PET-MAD-S 1.6 (machine-learned potential) run on Cu2Pd3Sb [Cmmm] finished: Voigt–Reuss–Hill shear modulus = 43.86 GPa, isotropic Young's modulus in the Voigt–Reuss–Hill (VRH) scheme = 118.2 GPa, highest zone-center phonon frequency of the computed cell = 183.4 cm⁻¹, isotropic Poisson ratio (VRH) = 0.347, polycrystalline longitudinal sound velocity = 4.212 km/s, S-wave velocity of the polycrystalline material = 2.037 km/s
PBEsol run on BiSbTe2U2 [P-4m2], superlattice with 1/1 periodicity finished: crystal density = 10.74 g/cm^3, ⟨dNN⟩ = 3.099 angstrom, lattice parameter a = 4.298 angstrom, unit-cell edge length c = 8.886 angstrom, mean bond length at the Sb site for 8-fold coordination = 3.165 angstrom, mean bond length at the Bi site for 8-fold coordination = 3.165 angstrom
HSE06 run on As2CuNa2Ni [P-6m2] finished: calculated bandgap energy = 0.0 eV
r2SCAN+rVV10 run on ordered Cs0.5Rb0.5MgSb [P4mm] finished: V/N = 35 Å3/atom
r2SCAN run on CuLa2LiS2Sr2Te4 [C2/m], superlattice with 2/2 periodicity finished: mean bond length at the Li site for 4-fold coordination = 2.648 angstrom, mean bond length at the Cu site for 4-fold coordination = 2.596 angstrom
SevenNet-l3i5 (machine-learned potential) run on Zn2VSe2S2 [P-4], 2 + 2 superlattice finished: Voigt–Reuss–Hill shear modulus = 18.03 GPa, isotropic Young's modulus in the Voigt–Reuss–Hill (VRH) scheme = 46.33 GPa, isotropic Poisson ratio (VRH) = 0.285, polycrystalline longitudinal sound velocity = 3.808 km/s, S-wave velocity of the polycrystalline material = 2.088 km/s, θD from elastic constants = 243.2 K
r2SCAN run on CuNi [P-3m1], superlattice with 2/2 periodicity finished: density of states N(E) averaged over approximately EF ± 0.4 eV = 0.871 states/eV per atom, electron spin polarization in an energy window around EF = -63.69 %, largest atomic spin magnetic moment = 0.632 μ_B
PET-OMat-S (machine-learned potential) run on IrRhCo8 [P2/m], 1 + 1 superlattice finished: formation energy = 0.0 eV per atom